Computed values

Crystal; Space group; Theory; Energy of mixing from CdZnTe2 and CdMgTe2 in the I-42d structure [meV/atom]
ordered Cd₀.₅Mg₀.₂₅Zn₀.₂₅Te; I4̄, tetragonal; PBEsol; 4.002